Calculated properties

compound  case  functional  remark  ⁶⁹Ga quadrupole coupling constant [MHz]
GaN  Mn incorporated on the Ga sublattice next to P incorporated on the N sublattice (Mn$_{\mathrm{Ga}}$–P$_{\mathrm{N}}$), charge 0, spin 2, about C3v symmetry, nucleus: Ga with 4 N at 1.93 to 1.98 Å, 2.86 Å from the atom with the most spin, mean of 3 alike  r2SCAN on HSE06 geometries  the sign means little, as η is near 1  7.95